Simulation summary

crystal; system; method; remark; onset temperature of the ALD window in a scan from 50 to 400 °C [°C]
Ru(acac)3/O3 thermal ALD process for Ru on Ru(0001); doses: 10 Pa for 2 s then 100 Pa for 10 s, with 5 s purges, acac: acetylacetonate; a mean-field microkinetic model on rev-vdW-DF2 (worse than guessing on published processes); "this model missed its lab check; the model has no sink for the precursor's carbon, so any that stays limits growth; rests on which adsorbates are assumed to crowd each other; the precursor may go on decomposing, so the real window may end far lower; the film may be impure"; 175